First-principles data

1. CaB4O7 (space group Pmn21), holes: HSE06 + SOC thermoelectric power (TEP) at 900 K with doping of 1e+18 per cubic centimetre 828 μV K⁻¹, thermoelectric power (TEP) at 900 K with doping of 1e+19 per cubic centimetre 629 μV K⁻¹, thermoelectric power (TEP) at 900 K with doping of 1e+20 per cubic centimetre 431 μV K⁻¹, thermoelectric power (TEP) at 900 K with doping of 1e+21 per cubic centimetre 234 μV K⁻¹
2. InDy3C (space group Pm-3m), negative charge carriers (e⁻): hybrid DFT (HSE06) thermoelectric power (TEP) at 900 K with doping of 1e+18 per cubic centimetre -17 μV K⁻¹, thermoelectric power (TEP) at 900 K with doping of 1e+19 per cubic centimetre -19 μV K⁻¹, thermoelectric power (TEP) at 900 K with doping of 1e+20 per cubic centimetre -38 μV K⁻¹, thermoelectric power (TEP) at 900 K with doping of 1e+21 per cubic centimetre -76 μV K⁻¹
3. Ba2SrTi3O9 (space group Cmm2), holes: HSE06 + SOC thermoelectric power (TEP) at 900 K with doping of 1e+18 per cubic centimetre 771 μV K⁻¹, thermoelectric power (TEP) at 900 K with doping of 1e+19 per cubic centimetre 573 μV K⁻¹, thermoelectric power (TEP) at 900 K with doping of 1e+20 per cubic centimetre 376 μV K⁻¹, thermoelectric power (TEP) at 900 K with doping of 1e+21 per cubic centimetre 190 μV K⁻¹
4. Zr2ZnBaN4 (space group Cmcm), p-type carriers: HSE06 + SOC thermoelectric power (TEP) at 900 K with doping of 1e+18 per cubic centimetre 745 μV K⁻¹, thermoelectric power (TEP) at 900 K with doping of 1e+19 per cubic centimetre 548 μV K⁻¹, thermoelectric power (TEP) at 900 K with doping of 1e+20 per cubic centimetre 351 μV K⁻¹, thermoelectric power (TEP) at 900 K with doping of 1e+21 per cubic centimetre 164 μV K⁻¹
5. C16H16CdN6O8 (space group P-1), negative charge carriers (e⁻): r2SCAN + SOC (remark: The electrons are so heavy that they may hop rather than move in bands, which the calculation assumes) thermoelectric power (TEP) at 900 K with doping of 1e+18 per cubic centimetre -759 μV K⁻¹, thermoelectric power (TEP) at 900 K with doping of 1e+19 per cubic centimetre -560 μV K⁻¹, thermoelectric power (TEP) at 900 K with doping of 1e+20 per cubic centimetre -361 μV K⁻¹, thermoelectric power (TEP) at 900 K with doping of 1e+21 per cubic centimetre -152 μV K⁻¹
6. Li4O3H3Cl (space group P2_1/m), p-type carriers: r2SCAN + SOC (remark: The holes are so heavy that they may hop rather than move in bands, which the calculation assumes) thermoelectric power (TEP) at 900 K with doping of 1e+18 per cubic centimetre 876 μV K⁻¹, thermoelectric power (TEP) at 900 K with doping of 1e+19 per cubic centimetre 678 μV K⁻¹, thermoelectric power (TEP) at 900 K with doping of 1e+20 per cubic centimetre 480 μV K⁻¹, thermoelectric power (TEP) at 900 K with doping of 1e+21 per cubic centimetre 282 μV K⁻¹
7. LaAuSn (space group P63mc), electrons: r2SCAN + SOC (remark: The undoped crystal's own electrons and holes change the coefficient by 10 μV/K or more up to 10²¹ per cm³ at 300 K, up to 10²¹ at 600 K and up to 10²¹ at 900 K, and the second set's often at heavier doping and lower temperature too. Those values, of which some even have their sign reversed, hang on the overlap, and on giving electrons and holes the same relaxation time. r2SCAN can close a real gap) thermoelectric power (TEP) at 900 K with doping of 1e+18 per cubic centimetre 5 μV K⁻¹, thermoelectric power (TEP) at 900 K with doping of 1e+19 per cubic centimetre 3 μV K⁻¹, thermoelectric power (TEP) at 900 K with doping of 1e+20 per cubic centimetre -14 μV K⁻¹, thermoelectric power (TEP) at 900 K with doping of 1e+21 per cubic centimetre -97 μV K⁻¹
8. YNaS2 (space group R-3m), p-type carriers: r2SCAN + SOC thermoelectric power (TEP) at 900 K with doping of 1e+18 per cubic centimetre 777 μV K⁻¹, thermoelectric power (TEP) at 900 K with doping of 1e+19 per cubic centimetre 579 μV K⁻¹, thermoelectric power (TEP) at 900 K with doping of 1e+20 per cubic centimetre 382 μV K⁻¹, thermoelectric power (TEP) at 900 K with doping of 1e+21 per cubic centimetre 194 μV K⁻¹
9. Cs2TeOF4 (space group Cmcm), negative charge carriers (e⁻): HSE06 + SOC thermoelectric power (TEP) at 900 K with doping of 1e+18 per cubic centimetre -786 μV K⁻¹, thermoelectric power (TEP) at 900 K with doping of 1e+19 per cubic centimetre -587 μV K⁻¹, thermoelectric power (TEP) at 900 K with doping of 1e+20 per cubic centimetre -388 μV K⁻¹, thermoelectric power (TEP) at 900 K with doping of 1e+21 per cubic centimetre -188 μV K⁻¹
10. Sc2BaSi3O10 (space group P2_1/m), p-type carriers: HSE06 + SOC (remark: The holes are so heavy that they may hop rather than move in bands, which the calculation assumes) thermoelectric power (TEP) at 900 K with doping of 1e+18 per cubic centimetre 816 μV K⁻¹, thermoelectric power (TEP) at 900 K with doping of 1e+19 per cubic centimetre 617 μV K⁻¹, thermoelectric power (TEP) at 900 K with doping of 1e+20 per cubic centimetre 419 μV K⁻¹, thermoelectric power (TEP) at 900 K with doping of 1e+21 per cubic centimetre 222 μV K⁻¹
11. sanbornite (BaSi2O5), negative charge carriers (e⁻): HSE06 + SOC thermoelectric power (TEP) at 900 K with doping of 1e+18 per cubic centimetre -545 μV K⁻¹, thermoelectric power (TEP) at 900 K with doping of 1e+19 per cubic centimetre -348 μV K⁻¹, thermoelectric power (TEP) at 900 K with doping of 1e+20 per cubic centimetre -164 μV K⁻¹
12. half-Heusler RhScTe, p-type carriers: HSE06 + SOC thermoelectric power (TEP) at 900 K with doping of 1e+18 per cubic centimetre 499 μV K⁻¹, thermoelectric power (TEP) at 900 K with doping of 1e+19 per cubic centimetre 371 μV K⁻¹, thermoelectric power (TEP) at 900 K with doping of 1e+20 per cubic centimetre 194 μV K⁻¹, thermoelectric power (TEP) at 900 K with doping of 1e+21 per cubic centimetre 81 μV K⁻¹
13. ZrSr2BaO5 (space group Immm), negative charge carriers (e⁻): r2SCAN + SOC thermoelectric power (TEP) at 900 K with doping of 1e+18 per cubic centimetre -686 μV K⁻¹, thermoelectric power (TEP) at 900 K with doping of 1e+19 per cubic centimetre -488 μV K⁻¹, thermoelectric power (TEP) at 900 K with doping of 1e+20 per cubic centimetre -294 μV K⁻¹, thermoelectric power (TEP) at 900 K with doping of 1e+21 per cubic centimetre -120 μV K⁻¹
14. CuGeAsS (space group R3m), negative charge carriers (e⁻): HSE06 + SOC thermoelectric power (TEP) at 900 K with doping of 1e+18 per cubic centimetre -215 μV K⁻¹, thermoelectric power (TEP) at 900 K with doping of 1e+19 per cubic centimetre -305 μV K⁻¹, thermoelectric power (TEP) at 900 K with doping of 1e+20 per cubic centimetre -196 μV K⁻¹
15. SnLa2O2S3 (space group Pnma), p-type carriers: HSE06 + SOC thermoelectric power (TEP) at 900 K with doping of 1e+18 per cubic centimetre 716 μV K⁻¹, thermoelectric power (TEP) at 900 K with doping of 1e+19 per cubic centimetre 518 μV K⁻¹, thermoelectric power (TEP) at 900 K with doping of 1e+20 per cubic centimetre 326 μV K⁻¹, thermoelectric power (TEP) at 900 K with doping of 1e+21 per cubic centimetre 160 μV K⁻¹
16. In2CuAgS4 (space group I-4), p-type carriers: HSE06 + SOC thermoelectric power (TEP) at 900 K with doping of 1e+18 per cubic centimetre 749 μV K⁻¹, thermoelectric power (TEP) at 900 K with doping of 1e+19 per cubic centimetre 555 μV K⁻¹, thermoelectric power (TEP) at 900 K with doping of 1e+20 per cubic centimetre 358 μV K⁻¹, thermoelectric power (TEP) at 900 K with doping of 1e+21 per cubic centimetre 170 μV K⁻¹